DFT results

Task: estimate the r2SCAN+rVV10 result for SbO2 (Pna21).
Answer: rigidity modulus 75.3 GPa and modulus of elasticity in tension 184 GPa

Q: What does r2SCAN+rVV10 give for Bi1 Cs1 Sr1 (No. 194)?
A: The rigidity modulus is 17.3 GPa and the modulus of elasticity in tension is 41.7 GPa.

Q: What does r2SCAN+rVV10 give for Cs1 La2 Na1 O4 (No. 11)?
A: The rigidity modulus is 28.6 GPa and the modulus of elasticity in tension is 75.3 GPa.

Task: estimate the r2SCAN+rVV10 result for PbGeTe2 (Cm).
Answer: rigidity modulus 21 GPa and modulus of elasticity in tension 53 GPa